DFT results

Compound & System & Method & Remark & Result \\
\hline
extra fluorine atom in an interstitial position near the (001) Si/SiO₂ boundary (atomistic model 2) & 1.3 Å into the Si from interface 1, bonded to 2 Si at charge +1, bonded to 1 Si at charge -1 & HSE06 & one site in one model; a metastable level; includes a wider rearrangement of the stack; the defect moves or rebonds away from this site; this method missed its lab check & trap energy E_T − E_V for the +1/0 transition, referenced to the Si valence band 0.68 eV; separation of the Si conduction-band bottom from the +1/0 charge-state transition level, E_CBM − ε 0.45 eV; E(+1/0) − E_V, with E_V of amorphous SiO₂ 4.44 eV; thermodynamic transition level (+1/0), energy below the conduction band minimum of amorphous SiO₂ 3.03 eV \\
V_Si near the Si₂N₂O/Si(001) interface & 5.0 Å into the Si from interface 2, at a site bonded to 4 Si & HISS & one site in one model; one charge is only metastable; a nearby site is lower; a lower state of another sort isn't counted; the carrier is trapped on other atoms nearby; the same calculation in HSE06 missed its lab check & trap energy E_T − E_V for the -1/-2 transition, referenced to the Si valence band 1.73 eV \\
interstitial Si near the interface of HfO2/SiO2 on Si(001) & 0.4 Å into the amorphous SiO2 from interface 2, the first interface of SiO2 with HfO2, bonded to 3 O + 1 Si at charge +2, bonded to 3 O + 1 Si at charge 0 & r²SCAN & one site in one model; one charge is only metastable; includes a wider rearrangement of the stack; not converged with the cell's size; the same calculation in HSE06 missed its lab check & trap energy E_T − E_V for the +2/0 transition, referenced to the Si valence band 1.23 eV \\
V_Si near the Si₃N₄/Si(001) interface & 9.3 Å into the Si from interface 1, at a site bonded to 4 Si & r²SCAN & one site in one model; a nearby site is lower; a lower state of another sort isn't counted; the same calculation in HSE06 missed its lab check & trap energy E_T − E_V for the +1/0 transition, referenced to the Si valence band 0.09 eV \\